First-principles data

Task: estimate the LAK on r²SCAN geometries result for an O atom (bonded to 1 In and 3 Zn; 3.44 Å from the defect) at an O vacancy (charge 0; the missing O was bonded to 2 Ga and 1 Zn; nearest metals Zn at 1.4 Å, Ga at 1.7 Å, Ga at 2.8 Å, Ga at 3.6 Å and In at 3.7 Å) in a-InGaZnO4 at a low density of 5.24 g/cm³ (remark: such values missed their lab check; a learned potential made the glass).
Answer: oxygen-17 quadrupolar coupling C_Q 1.68 MHz